According to Stillinger-Weber (force field), Hg4S3Te (Cm) has a lowest zone-center optical phonon frequency (negative if imaginary) of 46.13 cm⁻¹. According to PET-OMat-S (machine-learned potential), Sc2BN3 (C2/m) has a lowest zone-center optical phonon frequency (negative if imaginary) of -107.7 cm⁻¹. At the MACE-MPA-0 (machine-learned potential) level, PtRuNi2Si4 (Pm) shows a lowest zone-center optical phonon frequency (negative if imaginary) of 92.26 cm⁻¹. At the WC level, WO3 (Pm-3m) shows a lowest zone-center optical phonon frequency (negative if imaginary) of -273.3 cm⁻¹. According to PBEsol, Pb4As2O (I4/mmm) has a lowest zone-center optical phonon frequency (negative if imaginary) of -113.8 cm⁻¹. According to PBEsol, GeSiO4 (Cmmm) has a lowest zone-center optical phonon frequency (negative if imaginary) of 179.0 cm⁻¹. According to PBE+D3(BJ), ZrPtS2Se2 (Pm) has a lowest zone-center optical phonon frequency (negative if imaginary) of 89.91 cm⁻¹. At the PBE level, MgO (P63mc) shows a lowest zone-center optical phonon frequency (negative if imaginary) of 114.9 cm⁻¹.